At the PBEsol on r2SCAN geometries level, one impact of a neutral 50 eV Ar atom on amorphous Al2O3 with fluorine, reconstructed (incident along the normal, on a line that passes 0.41 Å from Al 1.6 Å below the top and 1.94 Å from O 0.8 Å below the top, slab at 0 K, at the moment of the greatest force on the projectile) (remark: not checked against measurements; one trajectory, not a mean; a learned potential made the glass) shows an E_pot relative to the resting slab plus the isolated projectile of 24.58 eV.

At the rev-vdW-DF2 level, one Ir atom filling a monovacancy 3.0 Å beneath the Mo(100) surface (remark: this method missed its lab check on pure metals) shows a formation energy of substitutional Ir on the Mo site (referenced to the elemental solids) of 0.36 eV and an energy change on moving the impurity to this site from an equivalent site 4.6 Å below the surface of 0.30 eV.

At the DFT (r2SCAN) level, diffusion of the interstitial N along the coincidence interface of tetragonal MoSi2(110) with Ru(0001) (matched at 7:19 surface cells, rotated by 4.2°, Ru strained by 1.6% and 1.3%) (remark: this method missed its lab check; an idealized interface) shows a migration energy barrier in the [-111] direction of 1.64 eV, a migration energy in the plane, orthogonal to [-111] of 1.64 eV, a lowest-direction migration energy relative to bulk of 0.68 eV and a migration barrier in the easiest direction minus the bulk's, plus the segregation energy of -1.84 eV.

At the HISS level, the F-for-O substitution in amorphous Ga-Zn oxide with 1 Ga to every 1 Zn (at an O site originally bonded to Ga at 1.86 Å, Ga at 1.87 Å, Zn at 1.93 Å, Fermi level at the conduction band minimum, against ½F2 and ½O2) (remark: a learned potential made the glass; not checked against measurements; one site in one model) shows a formation energy in charge state +1 of -0.28 eV.

According to HISS, a technetium atom occupying a silicon lattice site in beta-trisilicon tetranitride (P63/m, no. 176) (net spin 2 μB at charge -5 and 1 μB at charge -6) (remark: an unsure charge correction; such barriers missed their lab check, and real ones can be far lower) has an electron capture barrier E_b (classical, CCD, initial charge state q = -5) of 0.08 eV and an electron capture barrier from Marcus theory (initial charge state -5) of 0.08 eV.

According to LAK on r2SCAN geometries, an O atom (bonded to 3 Ga; 3.46 Å from the defect) at an O vacancy holding one H (charge +1; as H on metal; the missing O was bonded to 3 Ga; nearest metals Ga at 1.7 Å, Ga at 1.8 Å, Ga at 2.6 Å, Ga at 3.3 Å and Ga at 3.4 Å) in amorphous GaZnO_x (Ga/Zn = 5/1) (remark: such values missed their lab check; a learned potential made the glass; includes a lasting rearrangement of the glass) has a ¹⁷O quadrupolar coupling constant C_Q of 4.02 MHz.

At the RPBE on rescaled rev-vdW-DF2 geometries level, a substitutional Ta atom in the top layer of Ru(10-11) (remark: the same calculation in rev-vdW-DF2 missed its lab check on pure metals) shows a formation energy of substitutional Ta on the Ru site (referenced to the elemental solids) of -0.81 eV and an energy change on moving the impurity to this site from an equivalent site 4.4 Å below the surface of -0.06 eV.

At the ωB97X-D3(BJ) level, the product complex of the gas-phase protolysis Rh(EtCp)(CO)2 + CH3OH → Rh(CH3O)(CO)2 + EtCpH (singlet; EtCpH: 1-ethylcyclopentadiene) shows a r_Rh–C (bond cleaved in the reaction) of 2.32 Å, a Mayer bond index of the Rh-C bond that the reaction cleaves of 0.71, a r_H–O (bond cleaved in the reaction) of 4.60 Å, a Mayer bond index of the H-O bond that the reaction cleaves of 0.00, a Rh–O distance (bond formed in the reaction) of 1.96 Å and a MBO(Rh–O) for the bond formed during the reaction of 0.60.

At the ωB97M-V//ωB97X-D3(BJ) level, the gas-phase ligand exchange Sc(Me-amd)Cp2 + SiH2Cl2 → ScCp2Cl + SiH2ClN(C(CH3)(NCH3))(CH3) (Me-amd: N,N'-dimethylacetamidinate) (remark: not checked against measurements) shows a singlet TS enthalpy at 298 K with respect to the isolated reactants (step 1 of 2) of -6.1 kJ/mol.

According to hybrid DFT (HSE06), a complex of a germanium atom occupying a gallium lattice site and a nitrogen vacancy in gallium mononitride (charge +1, spin 1/2, about C3v symmetry, nucleus: N with 4 Ga at 1.94 to 1.95 Å, 4.93 Å from the atom with the most spin, mean of 3 alike) has a N_p↑ − N_p↓ in the atom's PAW sphere of 0.025 electrons.

At the DFT (r2SCAN) level, a complex of a magnesium atom occupying a zirconium lattice site and a nitrogen atom occupying an oxygen lattice site in monoclinic zirconium(IV) oxide (charge +3, at a 3-fold site of O, C1 symmetry, local vibrational mode: the 2nd highest of 3, mainly a stretch of O-N) shows a fraction of the mode's kinetic energy localized on the defect's N atom of 0.62, a fractional contribution to the kinetic energy of the mode from one oxygen atom located 1.27 Å from the defect nitrogen of 0.29 and a fractional contribution to the kinetic energy of the mode from one oxygen atom located 1.26 Å from the defect nitrogen of 0.07.

At the r2SCAN ΔSCF on r2SCAN+rVV10 geometries level, a surface Al atom (bonded to 6 Ni and 2 Al, and to N of the adsorbate; 0.2 Å above the adsorbate-free surface's top heavy atom) beside intact adsorbed EtNH2 on bare NiAl(110) (coverage 1.08 per nm²) (remark: its lab check passed, but had no case like this) shows a ΔBE(Al 2p3/2) vs. the substrate peak of 0.31 eV, an Al 2p3/2 initial-state shift vs. the substrate line of 0.40 eV and an Al 2p3/2 XPS shift due to final-state effects, measured from the substrate's own peak of -0.09 eV.

At the hybrid DFT (HSE06) level, a Ga atom (bonded to 4 O at 1.85 to 1.92 Å; 4.8 Å from the defect's centre; 1.2 Å into the amorphous In3GaZn2O8 from the interface) at an O vacancy with added H (charge +3; 1.2 Å into the amorphous In3GaZn2O8 from the interface) in a stack of amorphous Al2O3 on amorphous In3GaZn2O8 (remark: one small model of the interface; includes a wider rearrangement of the stack; atoms move off their sites; the passivant doesn't stay bonded at the defect) shows an IAO atomic charge of gallium in the electronic ground state of 1.05 e.

At the PBEsol on HSE06 geometries level, a complex of a substitutional sulfur atom and a substitutional antimony atom in elemental silicon (charge 0, spin 1/2, about C3v symmetry, nucleus: Si with 4 Si at 2.36 to 2.37 Å, 5.87 Å from the atom with the most spin, mean of 6 alike) (remark: the cell is far too small for this state; the isotropic part lacks core polarization) shows a ²⁹Si Fermi contact term of -19.8 MHz and an anisotropic part b of the silicon-29 hyperfine interaction (where A∥ = a + 2b) of -0.33 MHz.

According to r2SCAN+rVV10, the ligand transfer F* + Ga(NMe2)3 → NMe2* + GaF(NMe2)2, which hands NMe2 to the added Al atom (originally bonded to 5 F) on AlF3/α-AlF3(01-12) with one AlF3 unit added (1.92 nm² cell) (remark: the saddle may be that of another motion) has a ΔE_ZPE for the barrier measured from the adsorbed state of 0.01 eV and a zero-point correction to the apparent activation barrier, measured from the separated reactants of -0.01 eV.

At the hybrid DFT (HSE06) level, F on O's site next to Sc on Mg's site in MgO (Fm-3m) (in its lowest form at each charge) (remark: the spin is unsure; the supercell may bias an open shell's anisotropy; not checked against measurements) shows a minimum dE_f/dε over defect orientations for biaxial tensile strain in the (001) plane, charge state 0 of -231 meV/%, an upper bound over defect orientations of the formation energy change per unit tensile biaxial strain in the (001) plane, defect charge 0 of -167 meV/%, a strain derivative of the defect formation energy for uniaxial stress along [110] (tensile strain positive), charge state 0, minimum over defect orientations of -141 meV/% and a dE_f/dε for uniaxial stress ∥ [110] (ε > 0 in tension, q = 0, max. over orientations) of -50 meV/%.

At the HSE06 on r2SCAN+rVV10 geometries level, cation-codoped polar orthorhombic HfO2 containing Mg (6.25% of cation sites) and W (6.25% of cation sites) (stress-free, one quasi-random Hf28Mg2W2O64 cell, lowest unconstrained path found for polarization reversal in 32 formula units) (remark: not checked against measurements) shows an energy barrier to polarisation reversal, ΔE_b of 41.6 meV per formula unit.

According to ωB97M-V//ωB97X-D3(BJ), the gas-phase dissociative ionization e⁻ + YCl2(NiPr2) → YCl(NiPr2)⁺ (rearranged) + Cl + 2 e⁻ (remark: not checked against measurements) has a thermochemical reaction threshold ΔE(0 K) of 10.81 eV.

At the rev-vdW-DF2 level, an ordered monolayer of the alcohol C10H5F17O (R-OH → RO* + ½ H2, R = 1H,1H,2H,2H-perfluorodecyl) on bare Cu(100) (3.16 molecules per nm², 1 per cell) (remark: this kind of calculation missed its lab check; such tilts were far too large) shows a tail-group tilt (from surface normal) of 41 °.

According to r2SCAN with a full core hole, an O atom (neighbours Zn at 1.86 Å (which has 3 O), Ga at 1.87 Å (4 O), Ga at 1.97 Å (4 O); 2.21 Å from the defect) at an O vacancy (charge +2; the missing O was bonded to 1 Ga and 3 Zn; nearest metals Ga at 2.1 Å, Zn at 2.2 Å, Zn at 2.4 Å, Zn at 3.1 Å and Zn at 3.1 Å) in amorphous GaZnO_x (Ga/Zn = 1/2) (1 eV broadening, energy scale calibrated to ZnO's measured peak) (remark: such values missed their lab check; a learned potential made the glass) has an O K-edge absorption threshold (taken at a cross-section of 0.25 Mb) of 532.32 eV, a center of mass of the O K-edge XAS spectrum between 528 and 548 eV of 538.74 eV, an O K-edge NEXAFS peak position (1st of 3) of 533.9 eV, an energy of the 2nd of 3 maxima in the oxygen K-edge X-ray absorption spectrum of 535.7 eV and an O K-edge XANES peak position (peak 3 of 3) of 543.3 eV.

According to RPBE on rescaled rev-vdW-DF2 geometries, S in place of one Si atom 0.4 Å below the Sc-terminated ScSi(010) surface (axes c < a < b, S relaxes off the site) (remark: the same calculation in rev-vdW-DF2 missed its lab check on pure metals) has a formation energy of substitutional S on the Si site relative to H2S(g) − H2(g) and Si(s) of -1.37 eV.

According to LAK on r2SCAN geometries, an O atom (bonded to 1 In, 2 Ga and 1 Zn; 3.58 Å from the defect) at an O vacancy (charge +2; the missing O was bonded to 2 In and 1 Ga; nearest metals In at 2.3 Å, Ga at 2.7 Å, In at 2.8 Å, Ga at 3.1 Å and Ga at 3.3 Å) in amorphous In-Ga-Zn oxide (In:Ga:Zn = 1:4:1) (remark: such values missed their lab check; a learned potential made the glass) has a ¹⁷O quadrupolar coupling constant C_Q of -4.24 MHz.

According to hybrid DFT (HSE06), the N-for-O substitution in amorphous In-Ga oxide with 1 In to every 5 Ga (at an O site originally bonded to Ga at 1.86 Å, Ga at 1.89 Å, In at 2.08 Å) (remark: a learned potential made the glass; not checked against measurements, and a related check on crystals missed; a single hole may be bound too weakly; one site in one model; includes a lasting rearrangement of the glass) has an effective U of the defect of 1.13 eV.

According to PBEsol on HSE06 geometries, a complex of an aluminum atom occupying a hafnium lattice site and the hydrogen interstitial in hafnium zirconate (Pc, no. 7) (polar orthorhombic phase, Hf and Zr in alternate (001) planes, charge -1, spin 1/2, about C1 symmetry, nucleus: Al with 6 O at 1.88 to 2.04 Å, part of the defect, 3.96 Å from the atom with the most spin) (remark: this charge is never the stable one) has a ²⁷Al C_Q of 3.18 MHz and a spin density integrated over the atom's Voronoi cell of 0.000 electrons.

According to rev-vdW-DF2, SiHCl2 adsorbed on Si-terminated PtSi(011) (axes b < a < c) precovered with 6.3 Cl per nm² (1.58 nm² cell) has a q_Bader(ads) of 0.22 e, a work function change upon adsorption, ΔΦ of 0.07 eV and a harmonic ν_max of the adsorbate of 2216 cm-1.

According to BEEF-vdW on rescaled rev-vdW-DF2 geometries, substitutional Ni replacing one Si atom in the outermost plane of the Si-terminated C49-TiSi2(021) surface (axes a < c < b, Ni relaxes off the site) (remark: the same calculation in rev-vdW-DF2 missed its lab check on pure metals; the real surface would probably be partly covered by its own adatoms) has an E_f(Ni_Si) referenced to solid Si and FM bulk Ni of 0.43 eV.

At the hybrid DFT (HSE06) level, the H interstitial near the interfaces of a ZrO2/SiO2/Si(001) gate stack (0.7 Å into the amorphous SiO2 from interface 1, the upper (001) face of Si against SiO2, bonded to 2 Si at charge +1, bonded to 1 Zr at charge -1) (remark: one site in one model; one charge is only metastable; its rebonding leaves an atom further out short of a bond; its depth differs with its charge; this method missed its lab check) shows a (0/-1) charge transition level above the Si VBM of -0.52 eV, a (0/-1) charge transition level below the CBM of Si of 1.64 eV, a 0/-1 CTL referenced to the VBM of amorphous SiO2 of 3.39 eV, a separation between the amorphous SiO2 conduction-band edge and the 0/-1 trap level, E_C − E_t of 4.08 eV, a 0/-1 CTL referenced to the VBM of amorphous ZrO2 of 2.57 eV and a separation between the amorphous ZrO2 conduction-band edge and the 0/-1 trap level, E_C − E_t of 2.49 eV.

At the r2SCAN + T-matrix level, a bromine atom occupying an oxygen lattice site in IGZO (R3m, no. 160) (ordered model, (1 Ga + 3 Zn)-coordinated O site, charge +1) (remark: not checked against measurements; the defect's scattering is probably a little low; a charged defect's resonance can depend on the cell's size; the real, disordered material conducts heat much less well) shows a f_res,min from the phonon scattering phase shifts, sharp or broad resonance of 2.1 THz.

According to BEEF-vdW on rev-vdW-DF2 geometries, an ordered monolayer of the carboxylic acid C12H22O2 (R-COOH → RCOO* + H*, R = undec-10-enyl, H* on a surface anion) on uncoated rutile-phase TiO2(110) (remark: not checked against measurements; sensitive to the slab's thickness; a small difference, which magnifies errors; at one density or more, not every molecule is bonded to the surface; at one density or more, protons moved, so the layer isn't quite the equation's product) has a ΔE_rxn per additional molecule for a coverage change from 3.49 to 5.23 nm⁻² (exothermic if negative) of -1.0 eV.

At the DFT (r2SCAN) level, Ag in the symmetric tilt Σ3(112)/[1-10] GB of fcc Ir (substituting for Ir 1.4 Å from the boundary plane, one solute atom per 0.72 nm²) (remark: this method missed its lab check) shows a segregation energy relative to a substitutional site in bulk Ir (negative = favorable segregation) of 0.01 eV.

At the B2GP-PLYP-D3(BJ)//ωB97X-D3(BJ) level, the gas-phase dissociative ionization e⁻ + MgCp(vinyl) → Mg(vinyl)⁺ + Cp + 2 e⁻ (remark: not checked against measurements) shows a thermochemical reaction threshold ΔE(0 K) of 10.33 eV.

At the RPBE//rev-vdW-DF2 level, the reaction SiH2I2* → SiH2I* + I* on Si-terminated CoSi2(111) precovered with 9.0 Cl per nm² (1.12 nm² cell) (remark: the surface itself rearranges; the layer rearranges into a higher form than its reference, and a lower one may exist; may include a further rebuilding of the surface; only an estimate, as no saddle converged; the top lies below the separated reactants or products) shows an activation barrier for the back reaction starting from separately adsorbed products of -0.55 eV.